* bare monoclinic HfO2(-111), ordered monolayer of the carboxylic acid C8H8O2 (R-COOH → RCOO* + H*, R = benzyl, H* on a surface anion): rev-vdW-DF2 (remark: this kind of calculation missed its lab check) packing density with the lowest energy per molecule (out of 2.29 and 4.58) 2.29 molecules/nm²
* wurtzite AlN [P63mc], Hf on Al's site next to Hf on Al's site, in its lowest form at each charge: HSE06 (remark: the spin is unsure; not checked against measurements) transition level above valence band (0/-1) 5.00 eV, pressure coefficient of the transition level's height above the valence band (0/-1) 14 meV/GPa, pressure coefficient of the transition level's depth below the conduction band (0/-1) 29 meV/GPa
* Si(111), with one OH on each top Si atom, reaction O-H* + AlMe3 → O-AlMe2* + CH4 (first ligand exchange), lateral cell size 1.15 nm²: HSE06-D3(BJ)//r2SCAN+rVV10 (remark: not checked against measurements) adsorption energy before reaction (negative if bound) -1.14 eV, reaction energy (from the separated reactants to the separated products) -2.33 eV, reaction energy (from the separated reactants to the separated products, at the best site found) -2.39 eV, reaction energy (from the separated reactants to the adsorbed products, before desorption) -2.16 eV
* a-InGaZnO4 (cooling rate 270 K/ps), In atom (bonded to 6 O; 3.90 Å from the defect) at an O vacancy holding one H (charge -1; as H on metal; the missing O was bonded to 1 In, 1 Ga and 2 Zn; nearest metals Ga at 1.7 Å, Zn at 1.9 Å, In at 2.1 Å, Zn at 2.2 Å and Zn at 3.4 Å): r2SCAN (remark: such values missed their lab check, which had only other elements; a learned potential made the glass; metals trap two of the electrons, and in HSE06 such forms are almost never as stable as charge +1) quadrupole coupling C_Q of ¹¹⁵In -149 MHz, field-gradient asymmetry η 0.63